DFT results

Ca₃Ga₂Si₃O₁₂ garnet was studied in DFT-r2SCAN, where its magnetic moment equals 0.00 μB per atom.
Within r2SCAN+rVV10, In₃SbSe₂ in Amm2, no. 38 is found to have a volumetric mass density of 4.99 g/cm³ and a cohesive energy Ec of 3.10 eV atom⁻¹.
Sc2O3 in C2/m was studied in PBE0, where its computed Eg^dir equals 6.52 eV and its volumetric mass density equals 3.82 g/cm³. When Sc2O3 (Ia-3) is measured, the band gap is 5.9 eV (single crystal) and the density is 3.864 g/cm³ (powder, given as specific gravity).
Within r2SCAN+rVV10, the (113) surface of Al4AsP3 in Amm2 (remark: may be polar) is found to have a surface formation energy of 1.41 J m-2.
Within DFT-r2SCAN, YMg9 in Cmmm is found to have a magnetic moment of 0.00 μB per atom.
Li2Th2Si3 in Cmcm was studied in DFT-r2SCAN, where its K0 equals 87 GPa.
magnesium boronitride (Mg₃BN₃) in P4/mmm, no. 123 was studied in perturbation theory (r2SCAN), where its ion-clamped dielectric constant passed to AMSET equals 4.7.
Within an independent-particle absorption spectrum with spin-orbit coupling (r2SCAN, with HSE06's shift), Zn₄Sn₂SeS₃Cl₈ in P2/c, no. 13 (gap: HSE06, wavelength: 589, thickness: 500) is found to have a computed energy of the absorption threshold above the fundamental gap, including spin–orbit interaction of 0.48 eV, a real part of the complex refractive index at 589 nm including spin-orbit effects of 2.09 and an optical birefringence at λ = 589 nm with spin-orbit interaction of 0.021.
Within DFT-r2SCAN, BaReOs₃Si₄ in Cm, no. 8 is found to have a heat of formation of -0.39 eV atom⁻¹.
Ge2TeSe in R3m was studied in rev-vdW-DF2, where its heat of formation equals -0.17 eV atom⁻¹.
Cs₂ZnSnTe₄ in C2/c, no. 15 was studied in r2SCAN+rVV10, from the elastic constants, where its longitudinal elastic wave velocity of the polycrystalline aggregate equals 2.40 km/s, its polycrystalline transverse sound velocity equals 1.19 km/s and its Debye temperature θD calculated from elastic constants equals 112 K.
Within DFT-r2SCAN, tungsten silicide (WSi₂) in P6₂22, no. 180 is found to have a volumetric mass density of 9.93 g/cm³, an energy above the lowest-energy combination of other phases of 39 meV atom⁻¹, a cohesive energy Ec of 6.04 eV atom⁻¹ and a N(EF) of 0.02 per eV per atom. Measurements on WSi2 (C11b, I4/mmm) find a density of 9870 kg/m³.
Sc₂Zr₃Sb₃ in P6₃/mcm, no. 193 was studied in DFT-r2SCAN (remark: the magnetic order is undecided), where its maximum local magnetic moment equals 0.33 μB, its saturation magnetization equals 0.00 T, its absolute DOS spin polarization at EF equals 0.00 % and its min(E_non-FM) − EFM equals -1.9 meV per magnetic atom.
YAgS₂ in P3m1, no. 156 was studied in DFT-r2SCAN, where its magnetic moment equals 0.00 μB per atom.
Within DFT-r2SCAN, Ti₄C₃O in Pm-3m, no. 221 is found to have a volumetric mass density of 5.08 g/cm³, an energy above the lowest-energy combination of other phases of 33 meV atom⁻¹, a cohesive energy Ec of 7.01 eV atom⁻¹ and a N(EF) of 0.32 per eV per atom.
NaTaTe2 in P63/mmc was studied in DFT-r2SCAN, where its volumetric mass density equals 7.55 g/cm³, its energy above the lowest-energy combination of other phases equals 58 meV atom⁻¹ and its cohesive energy Ec equals 4.02 eV atom⁻¹.